1. monoclinic ZrCu₇Al₅ (space group Cm): r2SCAN+rVV10 near-Fermi-level density of states (DOS, window half-width ≈ 0.4 eV) 0.274 states/eV per atom
2. triclinic MnTiVSe₄ (space group P1), Sn dopant on a Ti site (Sn(Ti)), substituted fraction x = 1/4: GGA-PBEsol (remark: doubtful: it relaxed to a cell whose proportions differ from the given one's by over 8%) near-Fermi-level density of states (DOS, window half-width ≈ 0.4 eV) 0.501 states/eV per atom, total magnetic moment per cell 0.045 Bohr magnetons, maximum local spin moment 3.880 Bohr magnetons
3. hexagonal ZrNbAlC (space group P6₃mc), Ge dopant on an Al site (GeAl), substituted fraction x = 1/8: GGA-PBEsol near-Fermi-level density of states (DOS, window half-width ≈ 0.4 eV) 0.351 states/eV per atom
4. monoclinic BaSbAs₂ (space group C2/m), neutral Ba vacancy (VBa), periodic cell with 32 atoms: GGA-PBEsol near-Fermi-level density of states (DOS, window half-width ≈ 0.4 eV) 0.277 states/eV per atom
5. monoclinic Nb₁₁Mo (space group C2/m), neutral Nb vacancy (VNb) (site 2 of 5), periodic cell with 36 atoms: GGA-PBEsol near-Fermi-level density of states (DOS, window half-width ≈ 0.4 eV) 1.279 states/eV per atom
6. orthorhombic YbMgGe (space group Pnma), neutral Yb vacancy (VYb), periodic cell with 24 atoms: HSE near-Fermi-level density of states (DOS, window half-width ≈ 0.4 eV) 0.408 states/eV per atom
7. tetragonal RuCu₂Al₃ (space group P4/mmm), neutral Al vacancy (VAl) (8-fold site), periodic cell with 24 atoms: r²SCAN (remark: doubtful) near-Fermi-level density of states (DOS, window half-width ≈ 0.4 eV) 0.268 states/eV per atom
8. orthorhombic Nb₂IrPdSi₂ (space group Pmc2₁), Ge dopant on a Si site (GeSi) (site 1 of 2), substituted fraction x = 1/8: r2SCAN+SOC near-Fermi-level density of states (DOS, window half-width ≈ 0.4 eV) 0.474 states/eV per atom
9. cubic TiFe₄Au (space group F4̄3m), W dopant on a Ti site (WTi), substituted fraction x = 1/4: WC (remark: doubtful) near-Fermi-level density of states (DOS, window half-width ≈ 0.4 eV) 0.922 states/eV per atom, spin polarization near the Fermi level -26.71 %, total magnetic moment per cell 27.16 Bohr magnetons, maximum local spin moment 2.005 Bohr magnetons
10. V3Ag2SbS6 (space group P31m), P substituting for S (3-fold site), 1 in 18: HSEsol near-Fermi-level density of states (DOS, window half-width ≈ 0.4 eV) 0.413 states/eV per atom
11. Ni2PO5 (space group Fddd), S substituting for P, 1 in 4: HSE (remark: doubtful: the cell isn't fully relaxed) near-Fermi-level density of states (DOS, window half-width ≈ 0.4 eV) 0.003 states/eV per atom, total magnetic moment per cell 1 Bohr magnetons, maximum local spin moment 1.762 Bohr magnetons
12. cubic CaLaAuZn (space group F4̄3m), Ag dopant on an Au site (AgAu), substituted fraction x = 1/8: mBEEF near-Fermi-level density of states (DOS, window half-width ≈ 0.4 eV) 0.662 states/eV per atom
13. tetragonal Au₂Zn₂In (space group P4/mbm), neutral Au on the In site (AuIn), periodic cell with 30 atoms: r2SCAN+D3(BJ) near-Fermi-level density of states (DOS, window half-width ≈ 0.4 eV) 0.278 states/eV per atom
14. V2GaC (space group P63/mmc): WC near-Fermi-level density of states (DOS, window half-width ≈ 0.4 eV) 0.577 states/eV per atom
15. TaNbN (space group P-3m1), neutral H interstitial, 24-atom cell: r²SCAN near-Fermi-level density of states (DOS, window half-width ≈ 0.4 eV) 0.419 states/eV per atom
16. Sc5ZrRu6 (space group C2/m), Ta substituting for Sc (site 3 of 3), 1 in 10: HSE near-Fermi-level density of states (DOS, window half-width ≈ 0.4 eV) 0.446 states/eV per atom
17. monoclinic MgLaNi₂As₂ (space group C2/m): DFT-LDA near-Fermi-level density of states (DOS, window half-width ≈ 0.4 eV) 0.476 states/eV per atom
18. tetragonal ZrNb₂N (space group P4/nmm): GGA-PBEsol near-Fermi-level density of states (DOS, window half-width ≈ 0.4 eV) 0.757 states/eV per atom
19. cubic MgCo₆GaC₂ (space group Fm3̄m), neutral Ga vacancy (VGa), periodic cell with 40 atoms: r2SCAN+rVV10 near-Fermi-level density of states (DOS, window half-width ≈ 0.4 eV) 0.562 states/eV per atom, spin polarization near the Fermi level -13.47 %, total magnetic moment per cell 15.96 Bohr magnetons, maximum local spin moment 1.109 Bohr magnetons
20. cubic ScRhCu₄ (space group F4̄3m), Lu dopant on a Sc site (LuSc), substituted fraction x = 1/4: HSE near-Fermi-level density of states (DOS, window half-width ≈ 0.4 eV) 0.470 states/eV per atom
21. tetragonal Cu₂PSe₄ (space group I4̄2m), S dopant on a Se site (SSe), substituted fraction x = 1/20: GGA-PBEsol near-Fermi-level density of states (DOS, window half-width ≈ 0.4 eV) 0.599 states/eV per atom
22. La2ScPt3Si4 (space group P-4m2): v2-sregTM near-Fermi-level density of states (DOS, window half-width ≈ 0.4 eV) 0.421 states/eV per atom
23. tetragonal MnFe₂Ni (space group I4/mmm), neutral Fe vacancy (VFe), periodic cell with 36 atoms: GGA-PBEsol (remark: doubtful) near-Fermi-level density of states (DOS, window half-width ≈ 0.4 eV) 1.006 states/eV per atom, spin polarization near the Fermi level -23.93 %, total magnetic moment per cell 14.65 Bohr magnetons, maximum local spin moment 2.449 Bohr magnetons
24. trigonal Y₃CuAl₃Ge₂ (space group P31m), neutral Al on the Ge site (AlGe), periodic cell with 27 atoms: DFT-LDA near-Fermi-level density of states (DOS, window half-width ≈ 0.4 eV) 0.424 states/eV per atom